Simulation summary

formula	theory	Hirshfeld charge on Cr in the product [e]
gas-phase addition reaction of CrO₂Cl₂ with CH₃OH giving CrO(CH₃O)(OH)Cl₂	ωB97X-D3(BJ)	0.71